Simulation summary

Task: estimate the PBE0-D3(BJ) result for the gas-phase reaction GeMe3(nPr) → GeMe3 + nPr.
Answer: length of the Ge-C bond to the dissociating ligand before dissociation 1.959 Å, summed Wiberg-Mayer bond order to the departing ligand 0.89, relaxed force constant of the cleaved bond, before cleavage 250 N/m, q_Bader(LG), reactant (LG = leaving group) -0.39 e and vertical electronic dissociation energy (unrelaxed fragments) 361 kJ/mol

Q: What does PBE0-D3(BJ) give for the gas-phase reaction GeEt3 → GeEt2 + Et?
A: The length of the Ge-C bond to the dissociating ligand before dissociation is 1.976 Å, the summed Wiberg-Mayer bond order to the departing ligand is 0.91, the relaxed force constant of the cleaved bond, before cleavage is 223 N/m, the q_Bader(LG), reactant (LG = leaving group) is -0.36 e and the vertical electronic dissociation energy (unrelaxed fragments) is 258 kJ/mol.